DFT results

r2SCAN run on Ba3Ag2S4 (C2/m), neutral S vacancy finished: total magnetic moment difference (cell with one vacancy minus perfect cell) = 0.00 μ_B
r2SCAN run on tetragonal Er-Mg compound Er₃Mg₄ (I4/mmm) finished: density = 5.46 g/cm^3, E_compound − E_competing phases = 17 meV per atom, total density of states (TDOS) at E_F = 0.80 per eV per atom
r2SCAN+rVV10 run on orthorhombic Ba-Ag-Sn compound Ba₂Ag₅Sn₃ (Ibam) finished: density = 7.53 g/cm^3, E_compound − E_competing phases = 51 meV per atom, cohesive energy of the solid = 3.43 eV/atom, total density of states (TDOS) at E_F = 0.42 per eV per atom
HSE06+D3 run on rhombohedral Bi₃InS₆ (bismuth indium sulfide) (R3m) finished: calculated energy gap = 1.27 eV